First-principles data

At the r²SCAN level, RuLaC2 (Amm2, no. 38) shows a room-temperature resistivity of 68.1 μΩ cm. At the HSE06 level, Mg2Zn2SeTe3 (R3m, no. 160) (under uniaxial strain of +2% in the [11-20] direction) shows a lattice parameter a of 4.362 Å, a c lattice constant of 42.78 Å, a crystallographic density D_x of 4.471 g cm⁻³, a mean distance to the closest neighbouring atom of 2.633 Å, a minimum first-shell coordination distance d_min of Se of 2.479 Å and a longest center-to-vertex distance in the Se coordination polyhedron of 2.641 Å.